We ran r²SCAN on MoSi2N4 (P6_3/mmc) and found that its magnetization M is 0.00 μB per atom.
We ran r²SCAN on Rb2Pd3Te4 (Fmmm) and found that its magnetization M is 0.00 μB per atom.
When CsLiFe2S4 (Cm) is calculated with r²SCAN, the magnetization M is 0.00 μB per atom.
We ran GGA-PBE on hollandite KTi4O8 and found that its magnetization M is 0.08 μB per atom.
We ran GGA-PBE on TiMo4B15 (P-62m) and found that its magnetization M is 0.00 μB per atom.
We ran r²SCAN on PtSnTe (Pca21) and found that its magnetization M is 0.00 μB per atom.
When Li7ZnSi (P-3m1) is calculated with GGA-PBE, the magnetization M is 0.00 μB per atom.
When BaCaMo2O8 (P-3m1) is calculated with HSE, the magnetization M is 0.00 μB per atom.
We ran GGA-PBE on MnBi (P63/mmc) and found that its magnetization M is 1.75 μB per atom. When it is measured, the saturation moment per atom is 1.98 μB (low-temperature phase).
When Li2CoSnS4 (Pc) is calculated with r²SCAN, the magnetization M is 0.00 μB per atom.
We ran GGA-PBEsol on Y2Co12Ni5 (Cm) and found that its magnetization M is 1.06 μB per atom.
When KLi2S2 (I4/mmm) is calculated with GGA-PBE, the magnetization M is 0.00 μB per atom.
We ran GGA-PBE on YSbO2S (P21/m) and found that its magnetization M is 0.00 μB per atom.
When KZn2Sb2 (P-3m1) is calculated with r²SCAN, the magnetization M is 0.00 μB per atom.
When β-Si3N4 (P63/m) is calculated with GGA-PBEsol, the magnetization M is 0.00 μB per atom.
We ran GGA-PBE on NaCaAu2 (Cmcm) and found that its magnetization M is 0.00 μB per atom.
When C3O2 (Cmc2_1) is calculated with r2SCAN+rVV10, the magnetization M is 0.00 μB per atom.
When AuSb2 (Pa-3) is calculated with r²SCAN, the magnetization M is 0.00 μB per atom.
When K2PtC2 (P-3m1) is calculated with r2SCAN+rVV10, the magnetization M is 0.00 μB per atom.
When MnAlSi (Fdd2) is calculated with r²SCAN, the magnetization M is 0.00 μB per atom.
When LaCuGa (Pnma) is calculated with r2SCAN+rVV10, the magnetization M is 0.00 μB per atom.
We ran GGA-PBE on V3N2 (R-3) and found that its magnetization M is 0.00 μB per atom.
We ran r2SCAN+U on Fe4SiO5(PO4)F (Cc) and found that its magnetization M is 0.00 μB per atom.
When ThTaO4Cl (C2/m) is calculated with r²SCAN, the magnetization M is 0.00 μB per atom.